The band of the torsion of OH bonded to Si (one mode per cell) at the reacting site after the step O-H* + SiMe3(OMe) → O-SiMe2(OMe)* + CH4 on α-cristobalite SiO2(101) with a single-silanol density of 4.9 nm⁻² (1.6 nm² cell) was studied in r2SCAN+rVV10 (remark: such values missed their lab check in r2SCAN+rVV10; the product may have lower forms; less sure, as it couples to atoms that were held), where its vibrational frequency in the harmonic approximation equals 629 cm^-1 and its ν̃_harm with H replaced by ²H equals 456 cm^-1.